Computed values

Compound, Symmetry, Case, Theory, Remark, Result
"Br/CoSi2(111) (Si-Co-Si trilayer termination) at 16.4 Br nm⁻², from the clean surface", -, "removal of one surface atom as CoBr3(g), 1.10 nm² cell", r²SCAN+rVV10, "not checked against measurements; a rebuilt layer, which a real surface needn't reach; an upper bound; r2SCAN+rVV10's magnetism here may be an artefact", "minimum removal energy over the sites sampled, any ligands coming from the surface 5.12 eV"
amorphous Ga-Zn mixed oxide with a molar Ga-to-Zn ratio of 5:1, -, "O atom (bonded to 2 Ga and 1 Zn; 3.26 Å from the defect) at interstitial H (charge +1; as a hydroxyl; nearest metals Ga at 2.4 Å, Ga at 2.4 Å, Ga at 2.8 Å, Ga at 3.0 Å and Ga at 3.1 Å)", HSE06 on r²SCAN geometries, such values missed their lab check; a learned potential made the glass, oxygen-17 quadrupolar coupling C_Q 4.66 MHz
a-InGaZnO4, -, "reaction In-O + HF → In-F + H-O of one molecule with one In-O bond, lowest found in a search over such bonds", r²SCAN on r²SCAN+rVV10 geometries, the same calculation in r2SCAN+rVV10 missed its lab check on reaction energies; a learned potential made the glass; the search is unsure in glasses with a metal; the attacked bond doesn't fully break, "reaction energy ΔE referenced to the isolated molecule and the bare glass, negative if favorable -1.11 eV"
4H-carborundum, -, "nearest-neighbor Si_{C}–Sc_{Si} pair, 4H polytype, charge 0, spin 1/2, on the quasi-cubic site of C and the quasi-cubic site of Si, about C3v symmetry, nucleus: Sc with 4 C at 2.07 to 2.28 Å and 4 Si at 2.53 to 2.63 Å, part of the defect, 2.53 Å from the atom with the most spin", DD-PBE0 on HSE06 geometries, not checked against measurements, scandium-45 quadrupole coupling constant (QCC) -28.5 MHz
α-cristobalite SiO2(101) at a hydroxyl coverage of 4.9 nm⁻² (one OH per silanol Si), -, "reaction Ga-O-H* + TiCl4 → Ga-O-TiCl3* + HCl (next cycle's ligand exchange; following O-H* + GaMe3 → O-GaMe2* + CH4 and then O-GaMe2* + H2O → O-GaMe(OH)* + CH4 and then O-GaMe(OH)* + H2O → O-Ga(OH)2* + CH4; the grafted Ga is bonded to one O and one OH of the surface), 1.63 nm² cell", r²SCAN+rVV10, the starting surface has a lower form; charges from the smooth valence density, net Bader charge of the reacting O at the TS -1.20 e; net Bader charge of the reacting H at the TS 0.56 e; net Bader charge of the reacting Ti at the TS 2.08 e; net Bader charge of the reacting Cl at the TS -0.62 e
hydrolysis of the Al–N bond in the AlN cluster model AlCl2(H2O)-NHAl(OH)2(H2O) by H2O in aqueous solution, -, "3 further explicit waters, in pure water, hydrolysis", ωB97M-V/C-PCM//B3LYP-D4, "this method missed its lab check; includes the metal's uptake of water; the metal may hold too few waters; forms with a further bridge, which can be much lower, were left out", "G(reactant complex) − G(separated reactants) at 25 °C -36.8 kJ mol⁻¹; ΔG(TS) relative to separated reactants (Al–N bond breaking, H transfer, 25 °C) 30.4 kJ mol⁻¹; ΔGPC relative to isolated reactants (T = 25 °C) -73.2 kJ mol⁻¹"
β-Si3N4, P63/m, "Rh on Si's site, charge +1, no free-carrier scattering, 1e20 defects/cm³, averaged over directions", r²SCAN + T-matrix and Boltzmann transport, this method missed its lab check on dopants that give free carriers; the defect's scattering is probably a little low; may not be converged in the phonon mesh; this method makes the pure crystal's conductivity far too high, κL at 200 K 83.6 W/(m K); κL at 400 K 51.7 W/(m K); κL at 600 K 38.9 W/(m K)
diamond cubic Si, Fd-3m, "Pt on Si's site next to Se on Si's site, charge +1, spin 1/2, about C1 symmetry, nucleus: Si with 3 Si at 2.33 to 2.37 Å and 1 Pt at 2.34 Å, 2.34 Å from the atom with the most spin", HSE06 hybrid DFT, "sensitive to the k-mesh; rough, as it's sensitive to the k-mesh; the isotropic part lacks core polarization", weakest principal silicon-29 hyperfine coupling -81.3 MHz; ²⁹Si A-tensor principal component of second-largest magnitude -82.8 MHz; largest-magnitude principal value of the ²⁹Si hyperfine tensor -148 MHz